First-principles data

Task: estimate the DFT-r2SCAN result for Ag₂CrSi [P4mm] (ISPIN = 1).
Answer: formation energy from the elements -0.02 eV atom⁻¹

Q: What does DFT-r2SCAN give for K3Ni3Ta3SiO17 [P3m1]?
A: The mean atomic volume is 10.7 Å3/atom.

Q: What does r²SCAN+U give for CoFeInO₄ [R3m]?
A: The D_calc is 5.85 g/cm^3 and the energy above the convex hull of competing phases is 16 meV atom⁻¹.

Q: What does DFT-r2SCAN give for CoPd₂ZrO₆ [P1]?
A: The D_calc is 6.86 g/cm^3, the energy above the convex hull of competing phases is 88 meV atom⁻¹ and the cohesive energy Ec is 5.18 eV atom⁻¹.

Q: What does r²SCAN+rVV10 give for La₂Ni₂Se₅ [Pnma]?
A: The formation energy from the elements is -1.41 eV atom⁻¹.

Task: estimate the DFT-HSE06 result for CsPbBi [Pnma].
Answer: calculated smallest direct band-gap energy Eg,dir 1.50 eV and calculated electronic band gap Eg with SOC included 1.27 eV

Task: estimate the DFT-r2SCAN result for SrIr₅Ge₃ [P2₁/m].
Answer: D_calc 14.23 g/cm^3, energy above the convex hull of competing phases 48 meV atom⁻¹, cohesive energy Ec 5.88 eV atom⁻¹ and electronic DOS g(EF) 0.39 per eV per atom

Task: estimate the DFT-r2SCAN result for LiCo₅Mn₆Si₁₂N₂₄ [P1].
Answer: magnetization M 0.29 μ_B/atom

Q: What does DFT-r2SCAN give for ScGe₃ [Cmmm]?
A: The calculated electronic band gap is 0.00 eV.

Q: What does DFT-r2SCAN give for HoMnFeGaC [C2/m] (remark: 4f moments left out)?
A: The largest atomic magnetic moment is 2.64 μ_B, the magnetization is 0.00 T, the unsigned degree of spin polarisation at EF is 0.00 % and the E(lowest non-FM order) − E(FM) is -117 meV per magnetic atom.

Task: estimate the r²SCAN+rVV10 result for Ag4Hg3Sn2Se9 [P1].
Answer: magnetization M 0.00 μ_B/atom

Q: What does a test of r²SCAN+U's magnetic order (no splitting calculated) give for SnV₃O₉ [Cc] (remark: not an altermagnet)?
A: The average altermagnetic splitting ⟨ΔE⟩ from HSE06 is 0.000 eV.